Computed values

compound  symmetry  theory  total energy with respect to the rutile-type structure [meV atom⁻¹]
TaO2  I4_1/amd, No. 141  RPA@r2SCAN  26.66